Calculated properties

r2SCAN run on magnesium heptaboride (MgB7) (Imma), Na interstitial defect finished: ΔM_tot of the cell on adding one Na atom = 0.00 μB